First-principles data

Q: What does DFT-r2SCAN give for hcp-Ru STGB (11-21)[1-100] with O solute (lowest-energy interstitial site, one solute atom per 0.84 nm²) (remark: this method missed its lab check)?
A: The energy of the segregated solute minus that of the solute on an interstitial site in bulk Ru is -0.60 eV.

Task: estimate the ωB97X-D3(BJ) result for gaseous IrF2⁻ (triplet, anion of: iridium difluoride).
Answer: center–ligand internuclear distance R(Ir–F) 1.901 Å and θ_F-Ir-F 180 degrees

Task: estimate the DFT-r2SCAN result for a vacant O site adjacent to B incorporated on the Si sublattice (Va_O–B_Si) in sinoite (Si2N2O) (net charge -1 e) (remark: such values missed their lab check; the frozen core may make Si's shifts 10 to 20% too large).
Answer: Si 2p initial-state CLS (binding-energy scale, perfect-crystal reference) of one atom at a distance of 3.9 Å from the defect centre -0.82 eV, Si 2p initial-state CLS (binding-energy scale, perfect-crystal reference) of one atom at a distance of 4.0 Å from the defect centre -0.81 eV, Si 2p initial-state CLS (binding-energy scale, perfect-crystal reference) of one atom at a distance of 4.7 Å from the defect centre -0.78 eV and Si 2p initial-state CLS (binding-energy scale, perfect-crystal reference) of one atom at a distance of 4.8 Å from the defect centre -0.78 eV

Task: estimate the scalar-relativistic r2SCAN result for a neutral Mn atom interacting with a neutral Ni atom in vacuum (lowest-energy electronic solution found, interaction potential in units of the bare nucleus–nucleus Coulomb energy) (remark: not checked against measurements).
Answer: screening function φ(0.25 Å) 0.188, screening function φ(0.3 Å) 0.145, screening function φ(0.35 Å) 0.115, screening function φ(0.4 Å) 0.0937, screening function φ(0.45 Å) 0.0730 and screening function φ(0.5 Å) 0.0564